Calculated properties

hexagonal Zr3Hf3GeSb2 (space group P-62m) by r2SCAN => unscreened plasma energy of free electrons 1.80 eV, lowest plasmon 17.65 eV, plasmonic quality −ε1/ε2 at 633 nm 0.05, sunlight absorbed by an opaque piece 45 %, daylight through a 10 nm film 22 %, width of hyperbolic range 0.00 eV
orthorhombic Ni3La3Si7 (space group Amm2) by r2SCAN => unscreened plasma energy of free electrons 2.94 eV, least unscreened plasma energy over polarisations 1.56 eV, lowest plasmon 15.55 eV, plasmonic quality −ε1/ε2 at 633 nm 0.05, sunlight absorbed by an opaque piece 42 %, daylight through a 10 nm film 24 %
ZrNbCu (space group P4/nmm) by r2SCAN => unscreened plasma energy of free electrons 5.05 eV, least unscreened plasma energy over polarisations 3.51 eV, lowest plasmon 11.67 eV, sunlight absorbed by an opaque piece 40 %, daylight through a 10 nm film 18 %, width of hyperbolic range 0.00 eV
tetragonal Ga2Ag5Sr2 (space group P4/mmm) by r2SCAN => unscreened plasma energy of free electrons 4.87 eV, least unscreened plasma energy over polarisations 4.79 eV, lowest plasmon 9.01 eV, plasmonic quality −ε1/ε2 at 633 nm 0.47, sunlight absorbed by an opaque piece 32 %, daylight through a 10 nm film 30 %
monoclinic AuPt2Sr2 (space group C2/c) by r2SCAN => unscreened plasma energy of free electrons 3.10 eV, least unscreened plasma energy over polarisations 2.57 eV, lowest plasmon 9.44 eV, sunlight absorbed by an opaque piece 51 %, daylight through a 10 nm film 32 %, width of hyperbolic range 0.00 eV
CaYbAgSi3 (space group Fmmm) by r2SCAN => unscreened plasma energy of free electrons 2.08 eV, least unscreened plasma energy over polarisations 1.50 eV, lowest plasmon 13.98 eV, sunlight absorbed by an opaque piece 56 %, daylight through a 10 nm film 29 %, width of hyperbolic range 0.00 eV
tetragonal Ga6RuSr (space group P4/mmm) by r2SCAN => unscreened plasma energy of free electrons 4.89 eV, least unscreened plasma energy over polarisations 4.36 eV, lowest plasmon 13.84 eV, plasmonic quality −ε1/ε2 at 633 nm 0.55, sunlight absorbed by an opaque piece 36 %, daylight through a 10 nm film 30 %
monoclinic InPt2Mg8 (space group C2/m) by r2SCAN => unscreened plasma energy of free electrons 5.28 eV, least unscreened plasma energy over polarisations 4.41 eV, lowest plasmon 12.28 eV, plasmonic quality −ε1/ε2 at 633 nm 1.0, sunlight absorbed by an opaque piece 25 %, daylight through a 10 nm film 25 %
orthorhombic Cu2BaSi2 (space group Cmcm) by r2SCAN => unscreened plasma energy of free electrons 4.24 eV, least unscreened plasma energy over polarisations 3.02 eV, lowest plasmon 12.11 eV, plasmonic quality −ε1/ε2 at 633 nm 0.26, sunlight absorbed by an opaque piece 48 %, daylight through a 10 nm film 35 %
PdHg4 (space group Im-3m) by r2SCAN => unscreened plasma energy of free electrons 4.11 eV, lowest plasmon 8.65 eV, plasmonic quality −ε1/ε2 at 633 nm 1.1, sunlight absorbed by an opaque piece 34 %, daylight through a 10 nm film 38 %, mean interband ε2 from 800 to 2500 nm 47
monoclinic Ga5Zn6 (space group C2/m) by r2SCAN => unscreened plasma energy of free electrons 7.30 eV, least unscreened plasma energy over polarisations 6.38 eV, lowest plasmon 13.10 eV, plasmonic quality −ε1/ε2 at 633 nm 1.4, sunlight absorbed by an opaque piece 15 %, daylight through a 10 nm film 9 %
rhombohedral GaCu2Ca (space group R-3m) by r2SCAN => unscreened plasma energy of free electrons 6.36 eV, least unscreened plasma energy over polarisations 3.49 eV, lowest plasmon 3.31 eV, width of clear window above plasmon 0.00 eV, plasmonic quality −ε1/ε2 at 633 nm 1.7, sunlight absorbed by an opaque piece 31 %
monoclinic Al2Pd4La3 (space group C2/m) by r2SCAN => unscreened plasma energy of free electrons 3.20 eV, least unscreened plasma energy over polarisations 2.57 eV, lowest plasmon 11.90 eV, plasmonic quality −ε1/ε2 at 633 nm 0.50, sunlight absorbed by an opaque piece 40 %, daylight through a 10 nm film 38 %
CaLaAgSi3 (space group Fmmm) by r2SCAN => unscreened plasma energy of free electrons 2.70 eV, least unscreened plasma energy over polarisations 2.10 eV, lowest plasmon 13.50 eV, sunlight absorbed by an opaque piece 55 %, daylight through a 10 nm film 26 %, width of hyperbolic range 0.00 eV
tetragonal CuCoAs (space group P4/nmm) by r2SCAN => unscreened plasma energy of free electrons 4.21 eV, least unscreened plasma energy over polarisations 3.45 eV, lowest plasmon 17.67 eV, sunlight absorbed by an opaque piece 47 %, daylight through a 10 nm film 32 %, width of hyperbolic range 0.00 eV
orthorhombic In2Au2Mg5 (space group Cmce) by r2SCAN => unscreened plasma energy of free electrons 5.58 eV, least unscreened plasma energy over polarisations 5.16 eV, lowest plasmon 10.13 eV, plasmonic quality −ε1/ε2 at 633 nm 1.5, sunlight absorbed by an opaque piece 17 %, daylight through a 10 nm film 21 %
YMgAgAl (space group F-43m) by r2SCAN => unscreened plasma energy of free electrons 5.25 eV, lowest plasmon 12.38 eV, plasmonic quality −ε1/ε2 at 633 nm 0.11, sunlight absorbed by an opaque piece 43 %, daylight through a 10 nm film 33 %, mean interband ε2 from 800 to 2500 nm 19
monoclinic AuTeSe4 (space group C2/m) by r2SCAN+rVV10 => unscreened plasma energy of free electrons 2.69 eV, least unscreened plasma energy over polarisations 2.05 eV, lowest plasmon 18.06 eV, sunlight absorbed by an opaque piece 50 %, daylight through a 10 nm film 20 %, width of hyperbolic range 0.00 eV
monoclinic Sn6Mg5 (space group C2/m) by r2SCAN => unscreened plasma energy of free electrons 6.61 eV, least unscreened plasma energy over polarisations 2.45 eV, lowest plasmon 12.76 eV, sunlight absorbed by an opaque piece 30 %, daylight through a 10 nm film 15 %, width of hyperbolic range 0.57 eV
hexagonal TaP (space group P-6m2) by r2SCAN => unscreened plasma energy of free electrons 2.16 eV, least unscreened plasma energy over polarisations 1.94 eV, lowest plasmon 21.58 eV, sunlight absorbed by an opaque piece 52 %, daylight through a 10 nm film 21 %, width of hyperbolic range 0.00 eV
hexagonal Zr3GeC2 (space group P63/mmc) by r2SCAN => unscreened plasma energy of free electrons 4.52 eV, least unscreened plasma energy over polarisations 4.03 eV, lowest plasmon 19.31 eV, sunlight absorbed by an opaque piece 46 %, daylight through a 10 nm film 26 %, width of hyperbolic range 0.00 eV
tetragonal AuPtPdNi (space group P4mm) by r2SCAN => unscreened plasma energy of free electrons 6.22 eV, least unscreened plasma energy over polarisations 5.66 eV, plasmonic quality −ε1/ε2 at 633 nm 0.71, sunlight absorbed by an opaque piece 29 %, daylight through a 10 nm film 23 %, width of hyperbolic range 0.00 eV
tetragonal ZrLaAsO (space group P4/nmm) by r2SCAN => unscreened plasma energy of free electrons 3.31 eV, least unscreened plasma energy over polarisations 0.46 eV, lowest plasmon 1.37 eV, width of clear window above plasmon 0.34 eV, sunlight absorbed by an opaque piece 63 %, daylight through a 10 nm film 54 %
BaSrNi4Si2 (space group P-6m2) by r2SCAN => unscreened plasma energy of free electrons 5.13 eV, least unscreened plasma energy over polarisations 0.74 eV, lowest plasmon 11.55 eV, plasmonic quality −ε1/ε2 at 633 nm 0.14, sunlight absorbed by an opaque piece 43 %, daylight through a 10 nm film 37 %
tetragonal Ga12PdY3 (space group P4/mmm) by r2SCAN => unscreened plasma energy of free electrons 4.81 eV, least unscreened plasma energy over polarisations 3.73 eV, lowest plasmon 14.09 eV, plasmonic quality −ε1/ε2 at 633 nm 0.45, sunlight absorbed by an opaque piece 29 %, daylight through a 10 nm film 14 %
cubic Ga12Mg (space group Im-3) by r2SCAN => unscreened plasma energy of free electrons 9.06 eV, lowest plasmon 13.71 eV, plasmonic quality −ε1/ε2 at 633 nm 2.7, sunlight absorbed by an opaque piece 9 %, daylight through a 10 nm film 10 %, mean interband ε2 from 800 to 2500 nm 102
tetragonal Ga2ZnCuSr (space group I-4m2) by r2SCAN => unscreened plasma energy of free electrons 5.86 eV, least unscreened plasma energy over polarisations 5.66 eV, lowest plasmon 12.59 eV, plasmonic quality −ε1/ε2 at 633 nm 0.43, sunlight absorbed by an opaque piece 36 %, daylight through a 10 nm film 34 %
tetragonal Ga3ZnAg4Ca2 (space group P-4m2) by r2SCAN => unscreened plasma energy of free electrons 6.16 eV, least unscreened plasma energy over polarisations 5.60 eV, lowest plasmon 10.95 eV, plasmonic quality −ε1/ε2 at 633 nm 2.0, sunlight absorbed by an opaque piece 21 %, daylight through a 10 nm film 40 %
cubic ordered Ta0.5Nb0.5 (space group Fd-3m) by r2SCAN => unscreened plasma energy of free electrons 8.87 eV, lowest plasmon 10.11 eV, plasmonic quality −ε1/ε2 at 633 nm 0.16, sunlight absorbed by an opaque piece 32 %, daylight through a 10 nm film 32 %, mean interband ε2 from 800 to 2500 nm 7.1
cubic InCuCoTi (space group F-43m) by r2SCAN => unscreened plasma energy of free electrons 2.04 eV, lowest plasmon 13.96 eV, sunlight absorbed by an opaque piece 48 %, daylight through a 10 nm film 30 %, mean interband ε2 from 800 to 2500 nm 38
cubic Al2RuNi (space group Fm-3m) by r2SCAN => unscreened plasma energy of free electrons 4.84 eV, lowest plasmon 20.20 eV, plasmonic quality −ε1/ε2 at 633 nm 0.02, sunlight absorbed by an opaque piece 45 %, daylight through a 10 nm film 31 %, mean interband ε2 from 800 to 2500 nm 27
tetragonal Ni3La2Sb4 (space group P-4m2) by r2SCAN => unscreened plasma energy of free electrons 3.53 eV, least unscreened plasma energy over polarisations 3.26 eV, lowest plasmon 14.89 eV, sunlight absorbed by an opaque piece 49 %, daylight through a 10 nm film 34 %, width of hyperbolic range 0.00 eV